Calculated properties

Formula & Symmetry & Case & Method & Remark & Result \\
\hline
hafnium zirconium oxide (HfZrO4) & Pc, monoclinic & Ge dopant on a Hf site, alloy with ordered site occupancies, energetically preferred defect structure taken separately for each charge & DFT-HSE06 & not checked against measurements & lowest principal value of the elastic dipole (positive if it expands the crystal) (charge -2, Fermi level at the valence band top) 8.8 eV; middle principal value of the elastic dipole (positive if it expands the crystal) (charge -2, Fermi level at the valence band top) 13.0 eV; highest principal value of the elastic dipole (positive if it expands the crystal) (charge -2, Fermi level at the valence band top) 18.0 eV \\
diamond cubic Si & - & N-As pair (N_Si–As_Si), global-minimum configuration found for each charge state & DFT-HSE06 & - & lowest principal value of the elastic dipole (positive if it expands the crystal) (charge 0) -19.5 eV; middle principal value of the elastic dipole (positive if it expands the crystal) (charge 0) -19.5 eV; highest principal value of the elastic dipole (positive if it expands the crystal) (charge 0) 4.2 eV \\
θ-TaN & P-6m2, hexagonal & Zn dopant on a Ta site & RPBE & not checked against measurements & lowest principal value of the elastic dipole (positive if it expands the crystal) -4.1 eV; middle principal value of the elastic dipole (positive if it expands the crystal) 2.1 eV; highest principal value of the elastic dipole (positive if it expands the crystal) 2.1 eV \\
wurtzite GaN & P63mc, hexagonal & Pd at an interstitial site, lowest-energy state along the hop path & DFT-r2SCAN & a rival form or path lies close; the supercell may bias an open shell's anisotropy; not checked against measurements & lowest principal value of the elastic dipole (positive if it expands the crystal) (charge +2, Fermi level at the valence band top) 20.5 eV; middle principal value of the elastic dipole (positive if it expands the crystal) (charge +2, Fermi level at the valence band top) 24.3 eV; highest principal value of the elastic dipole (positive if it expands the crystal) (charge +2, Fermi level at the valence band top) 26.0 eV \\
monoclinic ZrO2 & P21/c & interstitial Au, in the lowest form on its migration path & DFT-HSE06 & a rival form or path lies close; not checked against measurements & lowest principal value of the elastic dipole (positive if it expands the crystal) (charge +3, Fermi level at the valence band top) 11.5 eV; middle principal value of the elastic dipole (positive if it expands the crystal) (charge +3, Fermi level at the valence band top) 22.1 eV; highest principal value of the elastic dipole (positive if it expands the crystal) (charge +3, Fermi level at the valence band top) 22.9 eV \\
α-quartz SiO2 & - & Zn dopant on a Si site, global-minimum configuration found for each charge state & DFT-HSE06 & not checked against measurements & lowest principal value of the elastic dipole (positive if it expands the crystal) (charge -2, Fermi level at the valence band top) 0.1 eV; middle principal value of the elastic dipole (positive if it expands the crystal) (charge -2, Fermi level at the valence band top) 0.2 eV; highest principal value of the elastic dipole (positive if it expands the crystal) (charge -2, Fermi level at the valence band top) 6.8 eV \\
CuAu-type GaInAs2 & - & Mg at an interstitial site, chemically ordered alloy, most stable configuration on the diffusion path & DFT-r2SCAN & a rival form or path lies close; not checked against measurements & lowest principal value of the elastic dipole (positive if it expands the crystal) (charge +2, Fermi level at the valence band top) 6.4 eV; middle principal value of the elastic dipole (positive if it expands the crystal) (charge +2, Fermi level at the valence band top) 10.7 eV; highest principal value of the elastic dipole (positive if it expands the crystal) (charge +2, Fermi level at the valence band top) 10.7 eV \\
α-Al2O3 & - & Ag at an interstitial site, lowest-energy state along the hop path & DFT-HSE06 & a rival form or path lies close; not checked against measurements & lowest principal value of the elastic dipole (positive if it expands the crystal) (charge +1, Fermi level at the valence band top) 26.8 eV; middle principal value of the elastic dipole (positive if it expands the crystal) (charge +1, Fermi level at the valence band top) 30.5 eV; highest principal value of the elastic dipole (positive if it expands the crystal) (charge +1, Fermi level at the valence band top) 49.6 eV \\
InGaZnO4 & P2/m & Sn on Ga's site next to a vacancy of O, with its cations ordered, in its lowest form at each charge & DD-r2SCAN & not checked against measurements & lowest principal value of the elastic dipole (positive if it expands the crystal) (charge +1, Fermi level at the valence band top) -0.8 eV; middle principal value of the elastic dipole (positive if it expands the crystal) (charge +1, Fermi level at the valence band top) 0.2 eV; highest principal value of the elastic dipole (positive if it expands the crystal) (charge +1, Fermi level at the valence band top) 10.7 eV \\
Rh & Fm-3m & Ti on Rh's site next to a vacancy of Rh, in the lowest form on its migration path & RPBE & a rival form or path lies close; the same calculation in PBEsol missed its lab check & lowest principal value of the elastic dipole (positive if it expands the crystal) -6.3 eV; middle principal value of the elastic dipole (positive if it expands the crystal) -5.1 eV; highest principal value of the elastic dipole (positive if it expands the crystal) -5.0 eV \\
β-Si3N4 & - & O-O pair (O_i–O_N), global-minimum configuration found for each charge state & DFT-r2SCAN & the supercell may bias an open shell's anisotropy; not checked against measurements & lowest principal value of the elastic dipole (positive if it expands the crystal) (charge 0) -0.7 eV; middle principal value of the elastic dipole (positive if it expands the crystal) (charge 0) 6.0 eV; highest principal value of the elastic dipole (positive if it expands the crystal) (charge 0) 8.2 eV \\
c-In2O3 & - & Cl at an interstitial site, lowest-energy state along the hop path & DFT-HSE06 & not checked against measurements & lowest principal value of the elastic dipole (positive if it expands the crystal) (charge -1, Fermi level at the valence band top) 13.8 eV; middle principal value of the elastic dipole (positive if it expands the crystal) (charge -1, Fermi level at the valence band top) 30.0 eV; highest principal value of the elastic dipole (positive if it expands the crystal) (charge -1, Fermi level at the valence band top) 30.0 eV \\